Computed values

* VW2MoSi8 (P4/mmm): r2SCAN meta-GGA room-temperature resistivity 26 micro-ohm cm
* KTlPdCl3Br (Pm): PET-OMat-S (machine-learned potential) atomic volume 33 Å3/atom
* K2CdCl2Br2 (I4/mmm): SOGGA G_VRH 8.23 GPa, VRH Young's modulus 21.86 GPa, elastic stiffness constant C11 43.88 GPa, elastic stiffness constant C12 9.58 GPa, elastic stiffness constant C13 12.19 GPa
* ordered InP0.5As0.5 (P3m1), biaxially strained by +2.4% in the (0001) plane: r2SCAN meta-GGA a 4.341 Å, lattice parameter c 13.76 Å, density ρ 4.963 g/cc, mean nearest-neighbor separation 2.610 Å, minimum first-shell coordination distance d_min of P 2.574 Å, longest center-to-vertex distance in the P coordination polyhedron 2.624 Å
* YCoZnAl2 (I4mm): HSE06 hybrid DFT atomic volume 17 Å3/atom
* hexagonal titanium diboride, biaxially strained by -1.2% in the (10-10) plane: PET-MAD-S 1.6 (machine-learned potential) strain energy 4.148 meV/atom, average in-plane stress (σxx + σyy)/2 (tensile > 0) -6.566 GPa
* La2SnSe (P4/mmm): mBEEF computed energy band gap 0.0 eV
* BaSrSn2S4 (P2/m): OFR2 atomic volume 27 Å3/atom
* cadmium germanium nitride (CdGeN2) (R-3m): r2SCAN meta-GGA density of states N(E) averaged over approximately EF ± 0.2 eV 0.141 states/eV per atom
* Sc2BN3 (C2/m): HSE06 hybrid DFT wavenumber of the lowest-lying optical phonon at the Brillouin zone centre (negative if imaginary) -330.0 cm-1
* Ti2CN4 (P-3m1): r2SCAN+SOC computed minimum vertical band gap 1.730 eV
* BaCaCdAs2 (Cmc21): DFT (PBEsol) B0 46 GPa